Computed values

Compound & Space group & System & Method & Theoretical energy band gap [eV] \\
\hline
YScGa₄N₆ & Cm, No. 8 & (001) in-plane biaxial strain of -2.4% & GLLB-SC & 4.4 \\